DFT results

Formula	Symmetry	Theory	Remark	Reaction energy for release of solid As [eV per As atom]
LiBaAs	P-6m2	r2SCAN+rVV10	the crystal is unstable	3.44